First-principles data

TaO (space group R-3m), at 8 GPa by vdW-DF3-opt1 (remark: without LO-TO splitting) -> highest optical phonon frequency at Γ 376 1/cm
CaO6TaV (space group Cm, #8) by DFT-PBEsol -> ε∞ (isotropic average) 4.730, n∞ (orientational average) 2.175
In2SSe3Zn (space group P1, #1) by WC -> harmonic mean of the directional hole effective masses 0.285 m_0
BBa2ClO3 (space group P-3m1, #164) by DFT-PBEsol -> harmonic mean of the directional hole effective masses 1.621 m_0, Hill shear modulus 23.12 GPa, Hill Young's modulus EH 60.64 GPa, second-order elastic constant C11 108.7 GPa, second-order elastic constant C12 44.12 GPa, second-order elastic constant C13 28.31 GPa
I5In2K3 (space group I4/mmm, #139) by PET-OMat-S (machine-learned potential) -> second-order elastic constant C44 3.19 GPa, isotropic Poisson ratio (VRH) 0.283, longitudinal acoustic velocity (polycrystalline average) 2.271 km s⁻¹, isotropic aggregate VS 1.250 km s⁻¹, Debye temperature ΘD from the average sound velocity 116.4 K
AgAlCuZn (space group F-43m, #216) by r2SCAN+rVV10 -> E_f -0.05 eV/atom
AlCuRu2 (space group Pmmm, #47) by MACE-MPA-0 (machine-learned potential) -> bulk modulus 212 GPa
Ga2N4SnZn (space group Pmm2, #25) by rVV10 (remark: doubtful: it includes the strain energy of another functional's geometry) -> E_f -0.20 eV/atom
Li7O6Ta (space group R3, #146), -2.25% biaxial strain in the (11-20) plane, other dimensions held by DFT-r2SCAN -> static εr 11.0
BaCuS3Y (space group Cmcm, #63), +1.12% shear strain between [001] and [010] by HISS -> calculated bandgap 2.55 eV
vanadium diboride (space group R-3m, #166) by DFT-PBEsol -> Debye temperature ΘD from the average sound velocity 974.5 K; vs experimental value: VB2 (P6/mmm): Debye temperature = 810 K (calorimetric, low temperature, acoustic modes only convention, low-temperature heat capacity)
Pd4W (space group I4/m, #87), on the lattice of WNi4 by DFT-HSE06 -> calculated bandgap 0.00 eV
AuIr3 (space group R-3m, #166), +1% biaxial strain in the (0001) plane by r2SCAN+SOC -> density of electronic states g(E) within roughly 0.2 eV on either side of the Fermi level 0.906 states/eV per atom, average electron speed at the Fermi level 4.829 10⁵ m/s
Ir2NiPt (space group I-4m2, #119) by HSEsol -> cell volume per atom 13.1 A^3/atom
Ge3PtSr (space group I4mm, #107) by r2SCAN+SOC -> density of electronic states g(E) within roughly 0.2 eV on either side of the Fermi level 0.305 states/eV per atom
Ga2Al2Te5S (space group Cm) by r2SCAN+D3(BJ) -> harmonic mean of the directional hole effective masses 0.554 m_0, energy relative to the composition-weighted average of GaAlS3 and GaAlTe3 in their Cmc21 forms 40.56 meV per atom
O4TaW (space group P-42_1m, #113) by DFT-PBEsol (remark: without LO-TO splitting) -> highest optical phonon frequency at Γ 742 1/cm
caesium hydride (space group P6_3/mmc, #194) by AM05 -> wavenumber of the lowest-lying optical phonon at the Brillouin zone centre (negative if imaginary) 40.81 1/cm, ε∞ (isotropic average) 3.175, n∞ (orientational average) 1.782, birefringence n∥ − n⊥ relative to the optic axis 0.041; vs experimental value: CsH (Fm-3m): refractive index = 1.28 (at 589 nm)
Pt4NiPd3Si4 (space group I-42m) by PET-OMat-S (machine-learned potential) -> Hill shear modulus 43.96 GPa, Hill Young's modulus EH 122.5 GPa, maximum zone-centre vibrational frequency of the computational cell 449.2 1/cm, energy relative to the composition-weighted average of PtNiSi and PtPdSi in their P4/nmm forms 10.14 meV per atom, isotropic Poisson ratio (VRH) 0.393, longitudinal acoustic velocity (polycrystalline average) 4.510 km s⁻¹
Al2MoNi (space group Fm-3m, #225), +1% biaxial strain in the (001) plane by DFT-r2SCAN -> ab-plane ρ × λ 7.105 10⁻¹⁶ Ω m², c-axis resistivity–mean free path product 7.124 10⁻¹⁶ Ω m², mean in-plane stress σ∥ (positive = tensile) 2.094 GPa
AlCoIrTa (space group R3m, #160) by DFT-HSE06 -> largest on-site spin moment 1.814 μB
tetragonal barium dioxide by HSE06+BSE -> lowest direct exciton binding energy 0.926 eV, refractive index at 589 nm including excitonic effects 1.912; vs experimental value: refractive index = 1.85 (at 589 nm, greatest principal value)
CdSe5Zn4 (space group R3m, #160) by vdW-DF-cx -> E_f -0.61 eV/atom
LaGa2 (space group I41/amd) by DFT-r2SCAN -> mass density 6.472 g/cm³, mean nearest-neighbour distance 2.767 Å, cell length a 4.366 Å, c 14.99 Å, average nearest-neighbor distance at the 3-coordinate Ga site 2.509 Å
AgPt4Sr (space group F-43m, #216) by PET-MAD-S 1.6 (machine-learned potential) -> E_f -0.55 eV/atom
AlB8Mg3 (space group P6/mmm, #191) by DFT (LDA) -> E_f -0.16 eV/atom
Br8HfZr (space group P2, #3) by rVV10 -> wavenumber of the lowest-lying optical phonon at the Brillouin zone centre (negative if imaginary) 31.94 1/cm
CsRb3Pt2H4 (space group Amm2) by r2SCAN+SOC (remark: doubtful) -> harmonic mean of the directional hole effective masses 2.615 m_0
MgSe2Zn (space group R-3m, #166) by mBJ -> electron band mass 0.28 m_0
AlHgSc2 (space group Fm-3m, #225), on the lattice of Sc2AlIn by DFT-HSE06 -> density of electronic states g(E) within roughly 0.2 eV on either side of the Fermi level 0.542 states/eV per atom, average electron speed at the Fermi level 4.331 10⁵ m/s
Bi2GeK2Sn (space group P3m1, #156) by PET-MAD-S 1.6 (machine-learned potential) -> cell volume per atom 36.3 A^3/atom
Ti6HfSiC4 (space group P-6m2) by PET-MAD-S 1.6 (machine-learned potential) (remark: without LO-TO splitting) -> highest optical phonon frequency at Γ 629 1/cm